Relaxed structures from a DFT study of an adlayer of atomic Ni on Ni/Si-terminated NiSi(010) (axes b < a < c)

They can include metastable forms and reference structures, such as a clean host or a free molecule. Learned potentials proposed many of the starting structures, and made any amorphous part.

A slab (Ni67Si40, net moment 2.3 μB), relaxed in rev-vdW-DF2 with the first 32 atoms held:
107
Lattice="11.2008 0 0 -5.6004 10.3126 0 0 0 22.5" pbc="T T F"
Ni 1.742 0.04 6
Ni 7.342 0.04 6
Si -0.473 0.931 6
Si 5.128 0.931 6
Ni 1.058 2.618 6
Ni 6.659 2.618 6
Si 3.273 3.509 6
Si 8.873 3.509 6
Ni 1.742 5.196 6
Ni 7.343 5.196 6
Si -0.473 6.087 6
Si 5.128 6.087 6
Ni 1.058 7.774 6
Ni 6.659 7.774 6
Si -2.328 8.666 6
Si 3.273 8.666 6
Si 2.328 1.647 7.682
Si 7.928 1.647 7.682
Ni -1.058 2.538 7.682
Ni 4.542 2.538 7.682
Si 0.473 4.225 7.682
Si 6.073 4.225 7.682
Ni -1.742 5.117 7.682
Ni 3.858 5.117 7.682
Si -3.273 6.803 7.682
Si 2.328 6.803 7.682
Ni -1.058 7.695 7.682
Ni 4.542 7.695 7.682
Si 0.473 9.382 7.682
Si 6.073 9.382 7.682
Ni -1.742 10.273 7.682
Ni 3.858 10.273 7.682
Si -0.479 0.943 9.337
Ni 1.062 2.627 9.321
Si 3.263 3.526 9.311
Ni 7.372 5.223 9.349
Si 5.145 6.133 9.336
Si 3.252 8.675 9.338
Ni 1.748 0.047 9.357
Ni 7.32 0.058 9.359
Si 5.118 0.91 9.365
Ni 6.684 2.624 9.36
Si 8.902 3.547 9.39
Ni 1.714 5.202 9.373
Si -0.513 6.079 9.431
Ni 1.028 7.777 9.368
Ni 6.678 7.818 9.413
Si -2.287 8.651 9.404
Ni -1.054 2.486 10.934
Ni 4.561 2.543 10.902
Si 6.037 4.254 10.93
Ni 3.807 10.25 10.938
Si 2.416 1.689 10.969
Ni 3.877 5.115 10.97
Si -3.261 6.796 11.048
Si 2.368 6.822 10.96
Si 0.457 9.425 11.032
Si 6.017 9.519 11.018
Ni -1.758 10.196 11.027
Si 7.901 1.668 11.058
Si 0.631 4.091 11.096
Ni 4.512 7.726 11.053
Ni -1.712 5.079 11.157
Ni -1.048 7.636 11.156
Ni 1.142 7.788 12.546
Ni 6.596 7.921 12.543
Ni 1.707 0.257 12.589
Ni 6.488 2.689 12.611
Ni 2 5.262 12.63
Ni 6.952 5.339 12.612
Ni 1.886 10.293 12.635
Ni 1.785 2.839 12.803
Si 4.893 6.264 12.815
Si 4.006 3.647 12.936
Si -0.218 6.08 12.941
Ni 3.884 1.363 13.037
Ni 9.045 1.766 13.044
Ni -0.547 3.817 13.011
Si 3.283 8.457 13.02
Ni -0.418 9.57 13.121
Ni 4.979 9.94 13.065
Ni -2.364 6.641 13.184
Si -2.545 8.881 13.234
Si 8.424 3.93 13.48
Si 0.072 1.693 13.684
Si 6.051 1.03 14.226
Ni 5.237 4.713 14.524
Ni 3.491 6.549 14.533
Ni -0.577 7.714 14.646
Ni 2.802 4.163 14.786
Ni 1.116 5.935 14.806
Ni 5.921 7.118 14.751
Ni 1.851 8.33 14.8
Ni -4.44 9.507 14.776
Ni 2.055 1.591 14.928
Ni -1.221 5.271 14.918
Ni 8.239 0.467 15
Ni 6.995 2.923 15.022
Ni 7.568 5.36 15.025
Ni -1.969 10.106 15.026
Ni 4.477 2.431 15.05
Ni 0.546 3.494 15.134
Ni 4.25 8.835 15.069
Ni 9.42 2.82 15.212
Ni -2.938 7.719 15.214
Ni 10.68 0.758 15.52
Ni 0.304 9.776 15.706
